Formula & Symmetry & Functional & Fractional contribution of intermode tunnelling to κ_ph at T = 300 K from the phonon Boltzmann equation in r2SCAN [%] & r2SCAN Boltzmann-transport lattice thermal conductivity anisotropy (highest/lowest direction) at 300 K & Smallest principal value of the lattice thermal conductivity tensor at 300 K calculated with the r²SCAN functional [W/(m·K)] & Mean phonon Γ/ω at 300 K (r2SCAN BTE) [%] & Isotropic average of the lattice thermal conductivity tensor at 300 K (Boltzmann transport, r2SCAN meta-GGA) [W/(m·K)] \\
\hline
orthorhombic Ba₃NbAs₃O & Pnma & Boltzmann equation in r2SCAN & 6.77 & 1.90 & 1.31 & 1.39 & 1.91 \\